rhombohedral thallium bismuth disulfide in R-3m, rhombohedral by HSEsol → computed energy band gap 0.70 eV [experiment: band gap = 0.4 eV]